DFT results

## Ca<sub>2</sub>Pt<sub>3</sub>ZnSi<sub>4</sub> (P-4m2), neutral Zn-on-Si antisite defect (site 3 of 3), 40 atoms per supercell, pure elements as reference
DFT-PBEsol results
defect formation energy: 0.8 eV

## BaLaPd<sub>2</sub>Sb<sub>2</sub> (P-3m1), neutral Ba-on-La antisite defect, 24 atoms per supercell, pure elements as reference
r2SCAN+SOC results
remark: doubtful: it includes the strain energy of another functional's geometry
defect formation energy: 1.2 eV

## HfIr6Si4 (P-6m2), neutral Si vacancy (6-fold site), 33-atom cell, from the pure elements
r2SCAN+SOC results
remark: doubtful: it includes the strain energy of another functional's geometry
defect formation energy: 2.8 eV

## Sc4AuAg2In (R-3m), neutral Ag vacancy, 32-atom cell, from the pure elements
AM05 results
remark: doubtful: it includes the strain energy of another functional's geometry
defect formation energy: 1.6 eV

## HfTiCr4 (F-43m), neutral Cr-on-Hf antisite, 24-atom cell, from the pure elements
r2SCAN+rVV10 results
defect formation energy: 1.6 eV

## Pb<sub>3</sub>Sn<sub>2</sub>SeTe<sub>4</sub> (Cm), neutral Pb vacancy (site 2 of 3), 30 atoms per supercell, pure elements as reference
SevenNet-0 (machine-learned potential) results
defect formation energy: 0.8 eV

## W<sub>3</sub>MoO<sub>8</sub> (Cm), neutral W vacancy (site 1 of 3), 36 atoms per supercell, pure elements as reference
DFT-HSE06 results
remark: doubtful: it includes the strain energy of another functional's geometry
defect formation energy: 0.2 eV

## Zr3NbCu2 (P4/mmm), neutral Nb vacancy, 24-atom cell, from the pure elements
DFT-HSE06 results
remark: doubtful: it includes the strain energy of another functional's geometry
defect formation energy: 1.5 eV

## Hf<sub>2</sub>SnSb<sub>3</sub> (P-4m2), neutral Sn vacancy, 24 atoms per supercell, pure elements as reference
r2SCAN-L results
remark: doubtful: it includes the strain energy of another functional's geometry
defect formation energy: -0.4 eV

## Ca2TaPt3Ge4 (P-4m2), neutral Pt vacancy (5-fold site), 30-atom cell, from the pure elements
PET-MAD-S 1.6 (machine-learned potential) results
defect formation energy: 1.8 eV

## Zr<sub>3</sub>RhGa<sub>5</sub> (P31m), neutral native Rh interstitial, 27 atoms per supercell, pure elements as reference
DFT-PBEsol results
defect formation energy: 2.4 eV

## ScHf<sub>2</sub>NbO<sub>8</sub> (I-4), neutral O vacancy (3-fold site), 24 atoms per supercell, pure elements as reference
r2SCAN+D3(BJ)-ATM results
defect formation energy: 6.0 eV

## ZrMo<sub>2</sub>Se<sub>4</sub>Te<sub>2</sub>, neutral Mo vacancy (next to 5 Se and 1 Te) in a sheet, 27 atoms per supercell, pure elements as reference
DFT-PBEsol results
defect formation energy: 4.2 eV

## CoNi7 (P-6m2), neutral B interstitial, 24-atom cell, Ni-rich
AM05 results
remark: doubtful: it includes the strain energy of another functional's geometry
defect formation energy: 0.1 eV

## CaLa<sub>3</sub>Pt<sub>8</sub> (R3m), neutral La-on-Pt antisite defect (site 4 of 4), 48 atoms per supercell, pure elements as reference
TM results
remark: doubtful: it includes the strain energy of another functional's geometry
defect formation energy: 2.5 eV

## Mg<sub>4</sub>ZrNb<sub>3</sub>N<sub>8</sub> (R-3m), neutral Zr-on-Mg antisite defect (site 1 of 2), 32 atoms per supercell, pure elements as reference
PET-MAD-S 1.6 (machine-learned potential) results
defect formation energy: -1.5 eV